DFT results

r2SCAN meta-GGA run on amorphous InGaZnO4 generated with a cooling rate of 3 K/ps, O atom (bonded to 2 In, 1 Ga and 1 Zn; 3.64 Å from the defect) at an O vacancy holding two H (charge +2; as one H on metal and a hydroxyl; the missing O was bonded to 1 In, 1 Ga and 1 Zn; nearest metals In at 2.0 Å, Ga at 2.0 Å, Zn at 2.5 Å, Zn at 2.9 Å and Ga at 2.9 Å) (remark: not checked against measurements; a learned potential made the glass; without the cell's charged background, about 0.2 eV higher per unit of positive charge; with the core hole its sign may differ) finished: initial-state O 1s binding-energy shift (relative to its element's mean in the defect-free film) = 0.73 eV, initial-state O 1s binding-energy shift (relative to the same atom without the defect) = 0.35 eV